Computed values

V_O in amorphous In-Ga-Zn-O (In:Ga:Zn = 1:3:6 at. ratio), EF at CBM, ½O2 as reference state, 154-atom structure no. 1 | HISS (remark: a learned potential made the glass; not checked against measurements) | formation energy of the most stable site plus percolation barrier for migration, charge +2 5.65 eV
HBr adsorbed on bare W(110), coverage 0.88 per nm², reacted: split into Br (on W) and H (on W), 1 Br-H bond opened | rev-vdW-DF2 (remark: the same calculation in r2SCAN+rVV10 missed its lab check; other products may be lower) | reactive adsorption energy relative to the gas-phase molecule (negative = exothermic) -2.94 eV
the aqueous cleavage of the Si-O bond of SiF3-OSi(OH)2F (a cluster model of SiO2) by HF2⁻, 3 further explicit waters, etchant at 1 mol/L, associative path | ωB97M-V/C-PCM//B3LYP-D4 (remark: this method missed its lab check; the change with temperature is unreliable) | log10 of the Eyring rate constant per bond (s⁻¹) at 80 °C and 1 M etchant 9.1
a free-standing (-101) film of 8 cation layers cut from monoclinic (P21/c) Hf0.5Zr0.5O2, Hf and Zr in alternate planes, with 3 H2O taken up on each face per 35 Å² cell | LDA on r2SCAN+rVV10 geometries (remark: not checked against measurements) | excess energy over the bulk monoclinic (P21/c) polymorph and free H2O molecules at 0 K -186.8 meV per cation
amorphous In-Zn oxide (In:Zn = 1:2), O atom (of a hydroxyl; neighbours Zn at 1.99 Å (which has 4 O), Zn at 2.04 Å (4 O), Zn at 2.06 Å (4 O); H at 0.969 Å; 0.97 Å from the defect) at interstitial H (charge -1; as a hydroxyl; nearest metals Zn at 2.5 Å, Zn at 2.5 Å, In at 2.5 Å, Zn at 2.6 Å and Zn at 2.8 Å) | LAK on r2SCAN geometries (remark: such values missed their lab check; a learned potential made the glass; metals trap two of the electrons, and in HSE06 such forms are almost never as stable as charge +1) | nuclear quadrupole coupling constant C_Q of ¹⁷O -6.74 MHz | EFG asymmetry parameter η 0.55
the gas-phase dissociative electron attachment e⁻ + SnCl2(OiPr) → SnCl2 + OiPr⁻ | B2GP-PLYP-D3(BJ)//ωB97X-D3(BJ) (remark: not checked against measurements) | minimum energy thermochemically required for the reaction at 0 K -0.36 eV
(0001) surface of β-Si3N4 bearing 6.0 NH2 and 6.0 NH per square nanometer, band of the symmetric N-C stretch of CH3 bonded to N (mixed with the rock of CH3 bonded to N; 2 modes per cell) at the reacting site after the step N-H* + HfCp(NMe2)3 → N-Hf(C5H5)(NMe2)2* + HNMe2, slab model with a cell area of 1.5 nm² | GGA-PBEsol (remark: the product may have lower forms) | average length of the stretching bonds 1.448 angstrom
unsupported (11-20) nanosheet of 10 cation layers taken from the wurtzite polymorph of ZnO (P6_3mc), NH substituted for O on both faces, 1 per face per 29 Å² cell | PBEsol on r2SCAN+rVV10 geometries (remark: not checked against measurements; sensitive to the arrangement of H) | absolute value of the vacuum-level discontinuity across the film 0.01 eV
V_O in amorphous In-Ga-Zn-O (In:Ga:Zn = 5:1:3 at. ratio), structure 3, 168 atoms per cell | r²SCAN (remark: a learned potential made the glass; not checked against measurements; the RPA puts such levels lower in energy) | energy of the conduction band minimum relative to the (+2/0) transition level, between each charge state's most favourable site -0.82 eV
process Ti(NH3)F3(a) → Ti(NH2)(HF)F2(a) at the N/Ti-terminated TiN(100) surface | harmonic transition-state theory on rev-vdW-DF2 (remark: this method missed its lab check on barriers; no saddle, and the path may rise further) | base-10 logarithm of the forward reaction rate constant in s⁻¹ at 200 °C -2.6 | base-10 logarithm of the forward reaction rate constant in s⁻¹ at 300 °C 0.1 | base-10 logarithm of the forward reaction rate constant in s⁻¹ at 400 °C 1.9 | log10 kb(300 °C) in s⁻¹, backward reaction 11.6
fourth transition state in the aqueous cleavage of the Si-O bond of SiF3-OSi(NH2)3 (a cluster model of silicon oxynitride) by water, 3 further explicit waters, in pure water, associative path; at this point: Si-O breaks | B3LYP-D4/C-PCM | length of the Si–O bond to the leaving group 2.437 angstrom | magnitude of the imaginary vibrational frequency 37 cm-1
tBuCOOH adsorbed on hydroxylated monoclinic HfO2(-111), with 2.3 terminal OH and 2.3 bridging OH per nm², coverage 0.76 per nm², reacted: split into C5H9O2 (on Hf) and H (on O), 1 O-H bond opened | ωB97M-V//r2SCAN+rVV10 (remark: not checked against measurements; other products may be lower) | reactive adsorption energy relative to the gas-phase molecule (negative = exothermic) -2.76 eV
rutile TiO2/SnO2 (100) superlattice, 1 and 1 cation planes in turn, stress-free, space group Cmm2, the ideal rutile cell's axes, single domain at 0 K and fixed strain | LDA (remark: the same calculation in r2SCAN+rVV10 missed its lab check; the cell is polar, so this may be a frozen ferroelectric's response; undoped rutile TiO2 comes out much too soft) | dielectric constant perpendicular to the layers from a finite difference between ±1 MV/cm 22.1 | P(1 MV/cm) − P(0) normal to the layers 1.87 μC cm⁻² | stored energy density at an out-of-plane field of 1 MV/cm 0.93 J/cm³
aqueous cleavage of the Si-O bond of Si(OPO(OH)2)(OSiH3)2-OSiH3 (a cluster model of SiO2) by OH⁻, associative pathway, 3 additional explicit waters, etchant concentration 1 mol/L | PBE0-D3(BJ)/SMD//B3LYP-D4 (remark: this method missed its lab check; the change with temperature is unreliable) | log10 of the Eyring rate constant per bond (s⁻¹) at 80 °C and 1 M etchant 6.1
amorphous indium zinc oxide with an atomic In:Zn ratio of 1:1, In atom (bonded to 5 O; to 4 O without the defect; 2.72 Å from the defect) at interstitial H (charge -1; as a hydroxyl; nearest metals In at 2.7 Å, In at 2.7 Å, In at 2.9 Å, In at 3.1 Å and Zn at 3.1 Å) | LAK on r2SCAN geometries (remark: such values missed their lab check, which had only other elements; a learned potential made the glass; it may ionize in a larger cell; metals trap two of the electrons, and in HSE06 such forms are almost never as stable as charge +1; includes a lasting rearrangement of the glass) | ¹¹⁵In nuclear quadrupole coupling constant (C_Q) -191 MHz
neutral Ga atom interacting with a neutral Pt atom in vacuum, screened-to-unscreened ratio of the internuclear potential, for the lowest state found | scalar-relativistic r2SCAN (remark: not checked against measurements; lacks spin-orbit coupling, which matters here) | screening function at an interatomic distance of 1 Å 0.00529 | screening function at an interatomic distance of 1.1 Å 0.00365 | screening function at an interatomic distance of 1.2 Å 0.00246 | screening function at an interatomic distance of 1.3 Å 0.00162 | screening function at an interatomic distance of 1.4 Å 0.00102 | screening function at an interatomic distance of 1.5 Å 0.000607
RhSi [Pnma, no. 62], freestanding [010]-oriented nanowire, 1.06 nm in diameter,, Rh10Si10 per period, 20 atoms in total | r²SCAN (remark: partly reconstructed from the ideal cut; another spin state competes) | electronic density of states at the Fermi energy, N(EF) 0.631 states/(eV atom)
Mo(CH3C(O)CHC(CH2)O) on the Mo(111) surface | rev-vdW-DF2 | minimum Mo(ads)-Mo(surf) bond distance 2.44 angstrom | shortest interfacial C–Mo bond, adsorbate C to surface Mo 2.27 angstrom | shortest interfacial O–Mo bond, adsorbate O to surface Mo 2.12 angstrom | shortest interfacial H–Mo bond, adsorbate H to surface Mo 2.09 angstrom | molybdenum–carbon bond length in the adsorbate 2.42 angstrom | longest intra-adsorbate C-C bond length 1.51 angstrom
Au on S's site in free-standing monolayer 1T-HfS2 | r2SCAN+rVV10 (remark: depends on the cell's size; a lower bound, as the guest's own compounds aren't counted; not checked against measurements) | ΔEf, neutral charge state, Hf-rich, Au supplied by fcc Au 0.47 eV | ΔEf, neutral charge state, S-rich, Au supplied by fcc Au 3.07 eV
Ir substituting for Al at the metastable form of the coincidence interface of IrAl(110) with O-terminated α-quartz SiO2(0001), Γ = 1/1.27 nm⁻² (antisite atoms), 10:6 surface-cell registry, azimuthal rotation 0°, SiO2 strained 1.4% and -0.6% | GGA-PBEsol (remark: not checked against measurements; an idealized interface, with no sites tried inside the SiO2; the partner has distorted; the clean interface may be only metastable) | minimum segregation energy over all sites, relative to a substitutional site in bulk IrAl (negative if bound) -1.16 eV
all-amorphous SiO2-on-InGaZnO4 stack, O atom (bonded to 1 Sn at 1.92 Å and 2 In at 2.15 to 2.18 Å; bonded to the added Sn; 1.1 Å into the amorphous InGaZnO4 from the interface) at Sn on Ga's site with added H (charge +2; 3.1 Å into the amorphous InGaZnO4 from the interface) in a stack | r2SCAN ΔSCF on HSE06 geometries (remark: atoms' shifts narrowly missed their lab check; one small model of the interface) | ΔEB(O 1s) relative to the same atom in the defect-free system 0.97 eV
InGaZnO4 [P2/m], Sn on In's site next to a vacancy of In, Ga and Zn ordered in rows, charge -1, spin 1/2, on the In site with 6 O at a mean 2.19 Å and the In site with 6 O at a mean 2.19 Å, about C1 symmetry, nucleus: In with 6 O at 2.09 to 2.27 Å, 2.23 Å from the atom with the most spin | r2SCAN on HSE06 geometries | CQ(¹¹⁵In) 142 MHz | spin-up minus spin-down electron count in the atom's Voronoi cell -0.006 electrons
scission of surface-bound CCN into surface-bound CN and a carbon adatom on the Si termination of CoSi2(111) | harmonic transition-state theory on r2SCAN+rVV10//rev-vdW-DF2 (remark: the same calculation in rev-vdW-DF2 missed its lab check on barriers) | base-10 logarithm of the forward reaction rate constant in s⁻¹ at 200 °C 2.2 | base-10 logarithm of the forward reaction rate constant in s⁻¹ at 300 °C 4.1 | base-10 logarithm of the forward reaction rate constant in s⁻¹ at 400 °C 5.4
O at the Σ5 (310)[001] symmetric tilt grain boundary in fcc Ir, most stable site, one solute atom per 0.94 nm² | r²SCAN | solute-to-nearest-Ir distance for the O solute 2.03 angstrom | O solute charge from Bader analysis -0.91 e | Voronoi atomic volume of segregated O 12.5 Å3